Calculated properties

When a (100)-oriented film of Ba2TaAs3 (~13 Å thick, indexed on the ordered crystal's axes) is calculated with DFT-r2SCAN (remark: doubtful), the N(E) within ~0.2 eV of EF is 0.278 states/eV per atom.

When the (100) surface of CaMnSb2 (P4/nmm) (4.3 Å film) is calculated with HISS (remark: not the ground state; doubtful), the spin polarization near EF is -22.53 %.

We ran DFT-PBEsol on monoclinic K2TiS3 (C2/c) and found that its calculated max. energy gap near EF is 1.032 eV and its calculated HOMO-LUMO energy gap ΔEHL is 1.032 eV.

When Sn substituting for Al (Sn_Al) in tetragonal CaAuAl (P4/nmm) (1 in every 8 substituted) is calculated with DFT-PBEsol, the N(E) within ~0.4 eV of EF is 0.444 states/eV per atom.

When the (100) surface of La3AuAg3 (Imm2) (5.6 Å film) is calculated with DFT-PBEsol, the γ_surf is 0.96 J m-2.

When the hexagonal La3ZnAl3Si2(10-10) surface (P-62m) (18.7 Å thick film) is calculated with DFT-HSE06 (remark: doubtful: it includes the strain energy of another functional's geometry), the γ_surf is 1.03 J m-2.

When the (010) surface of InAl4PAs4 (Cm) (8.1 Å film) is calculated with LAK, the conduction band minimum below the vacuum level is 3.92 eV.

When the monoclinic Pb4SnS4Se(0 1 0) surface (Cm) (6.3 Å thick film) is calculated with DFT-PBEsol, the ionization potential is 4.13 eV.

We ran PET-OMat-S (machine-learned potential) on Au4Ag3Al (P4/mmm) and found that its compression modulus is 110 GPa.

We ran BEEF-vdW on Pb substituting for In (site 4 of 6) in In6AlSb7 (Cm) (1 in 18) (remark: doubtful) and found that its net μ_spin per cell is 0.370 Bohr magnetons and its largest on-site spin moment is 0.030 Bohr magnetons.

When the (0001) surface of MnNi3 (P63/mmc) (6.1 Å film) is calculated with DFT-HSE06, the magnetization M is 1.63 μB per atom.

When P substituting for O (P_O) in tetragonal MoOCl4 (molybdenum(VI) tetrachloride oxide) (I4) (1 in every 4 substituted) is calculated with DFT (LDA) (remark: doubtful: it includes the strain energy of another functional's geometry), the ΔE_sub is 5.56 eV.

We ran HSE06+BSE on monoclinic Cu3Sc2InO6 (C2/m) and found that its index of refraction at 589 nm (excitons included) is 2.416.

We ran DFT-r2SCAN on I substituting for S (I_S) (site 4 of 4) in trigonal TaPt3S4Se4 (P3m1) (1 in every 12 substituted) and found that its N(E) within ~0.4 eV of EF is 0.200 states/eV per atom.

When Sn substituting for Al (Sn_Al) (next to 3 Ag, 6 Al and 3 Cu) in rhombohedral Ag2CuAl4 (R3m) (1 in every 16 substituted) is calculated with DFT-r2SCAN, the N(E) within ~0.4 eV of EF is 0.315 states/eV per atom.

We ran MS0 on Ge substituting for Te (Ge_Te) in 1T-hafnium ditelluride (P-3m1) (1 in every 18 substituted) (remark: doubtful: it includes the strain energy of another functional's geometry) and found that its ΔE_sub is 2.51 eV.

We ran DFT-PBEsol on tetragonal CsAgCdTe2 (I-4m2) (remark: without LO-TO splitting) and found that its top zone-centre optical mode is 142 cm⁻¹.

We ran DFT-PBEsol on the cubic ordered Rb0.5K0.5Cl(1 1 0) surface (Fm-3m) (5.4 Å thick film) and found that its conduction band minimum below the vacuum level is 1.26 eV.

When rhombohedral Pd2AuSi4 (R-3m) is calculated with WC, the N(E) within ~0.4 eV of EF is 0.317 states/eV per atom.

We ran HISS on the monoclinic Cd3ZnS3Te(0 1 0) surface (Cm) (6.2 Å thick film) and found that its conduction band minimum below the vacuum level is 3.44 eV.

When Al substituting for Pd (Al_Pd) in monoclinic PdNb2S4Se2 (C2/m) (1 in every 5 substituted) is calculated with r2SCAN+D3(BJ), the lattice constant a is 12.19 Å, the unit cell dimension b is 3.306 Å, the c-axis length is 9.963 Å, the ⟨d⟩ from the doped site to its 4 NNs is 2.374 Å and the ΔV/V (per-atom volumes) is 0.530 %.

We ran DFT-HSE06 on Ag substituting for Zn (Ag_Zn) (site 1 of 2) in tetragonal ordered Mg0.25Zn0.75Se (I-42m) (1 in every 12 substituted) (remark: doubtful: the k-mesh, or the interpolation on it, may be too coarse) and found that its net μ_spin per cell is 1 Bohr magnetons and its largest on-site spin moment is 0.133 Bohr magnetons.

When rhombohedral TiV2C2 (R-3m) is calculated with MACE-MPA-0 (machine-learned potential), the single-crystal elastic constant C44 is 100.7 GPa, the isotropic Poisson ratio (VRH) is 0.290, the aggregate compressional wave velocity VP is 8.954 km/s, the aggregate shear-wave velocity VS is 4.868 km/s and the ΘD (elastic) is 734.7 K.

When a neutral Ge vacancy (V_Ge) (next to 2 Ge and 8 Mo) in triclinic Ti2Mo8Ge3Si3 (P1) (32-atom supercell, elemental reference states) is calculated with DFT-HSE06 (remark: doubtful: it includes the strain energy of another functional's geometry), the ΔEf is 0.95 eV.